DFT results

ferroelectric LiTaO3 (R3c), Pt on Li's site by DD-RSH-CAM -> nearest-neighbour Pt–O distance, charge state -1 2.00 Å, Pt dopant offset from the lattice site at q = -1 0.84 Å